Calculated properties

crystal & space group & case & method & remark & min. optical phonon freq. at Γ (imag. as negative) [cm⁻¹] \\
\hline
TiW2O8 & P-3m1 & on the lattice of HfW2O8 & rVV10 & doubtful: it relaxed to a cell whose proportions differ from the given one's by over 8% & 65.88 \\
beta-PbO & - & (100) biaxial strain, ε = +1% & optB86b-vdW & - & 46.36 \\